Formula  Space group  System  Functional  Remark  Result
NiAl  Pm-3m  free-standing 1.29 nm thick (100) film, 9 atomic layers, both faces Al-terminated, with 6.1 O atoms/nm² adsorbed in an ordered layer on the top face, 300 K, current along [010]  PBEsol on rescaled r²SCAN geometries  not checked against measurements  ballistic-limit G/W 13.7 G₀/nm; G_ballistic/A 0.827 ×10¹⁵ S/m²; ballistic conductance per unit area relative to bulk 0.831; conductivity relative to bulk at the same constant relaxation time 0.637; ballistic conductance relative to the clean film along the same crystal direction 0.864
pair of neutral He and Ca atoms in vacuum  -  lowest state found, E(AB) − E(A) − E(B)  scalar-relativistic MP2  not checked against measurements  V(r = 0.6 Å) 81.82 eV; V(r = 0.7 Å) 53.64 eV; V(r = 0.8 Å) 37.16 eV; V(r = 0.9 Å) 26.34 eV; V(r = 1 Å) 18.66 eV; V(r = 1.1 Å) 13.11 eV
bcc Mo(110) slab with one Si adsorbate atom per surface supercell  -  112 Å² surface supercell  r²SCAN + Boltzmann transport  this method missed its lab check  degree of diffuse electron scattering, 1 - p (0 when purely specular) 0.350; excess resistivity × film thickness per surface, thick-film limit, mean over current directions 3.69 μΩ cm nm; resistivity increase due to surface scattering times film thickness, per surface, for thick films carrying current along [001] 4.52 μΩ cm nm; resistivity increase due to surface scattering times film thickness, per surface, for thick films carrying current along [1-10] 2.85 μΩ cm nm; cross section for diffuse scattering per defect 27.4 Å²; defect-induced increase in the resistivity-thickness product, scaled to a defect density of 1 nm⁻² 2.89 μΩ cm nm
gaseous Co(SiCl3)(CO)  -  name: carbonyl(trichlorosilyl)cobalt  ωB97X-D3(BJ)  -  ZPVE 0.378 eV; min. harmonic vib. freq. 36 cm⁻¹; ω_max (harmonic) 2217 cm⁻¹
SiFI3(ads) → SiI3(ads) + F(ads) on Si-terminated RhSi(011) (MnP type, axes b < a < c)  -  -  RPBE//rev-vdW-DF2  the path may rise further; only an estimate, as no saddle converged; a reactant or product has no intact minimum; further bonds break past the saddle  ETS − E(gas-phase reactant) 0.79 eV
reaction Cu(acac)2* → Cu(CH3C(O)CHC(CH2)O)(acac)* + H* on Al-terminated θ-CuAl2(001)  -  acac: acetylacetonate  RPBE//rev-vdW-DF2  it probably has a faster way to split  ETS − E(gas-phase reactant) -1.34 eV
interstitial oxygen in amorphous Ga2O3  -  at a site where it rests at charge 0 as a peroxide ion, with O bonded to Ga at 1.93 Å, Ga at 1.95 Å, and O bonded to Ga at 1.93 Å  r2SCAN  a learned potential made the glass; not checked against measurements, and a related check on crystals missed; the RPA puts such levels lower in energy; one site in one model  transition level (0/2-) below Ec 1.04 eV
monoclinic hafnium dioxide  -  point defect C_O, charge +3, spin 1/2, on the O site with 3 Hf at a mean 2.08 Å, about C1 symmetry, nucleus: O with 1 C at 1.40 Å and 3 Hf at 2.19 to 2.60 Å, 1.4 Å from the atom with the most spin  PBEsol on HSE06 geometries  -  a_iso(¹⁷O) -4.54 MHz; ¹⁷O axial hyperfine parameter b with A∥ = a + 2b -15.2 MHz; ¹⁷O CQ -7.35 MHz; Voronoi spin population of the atom 0.100 electrons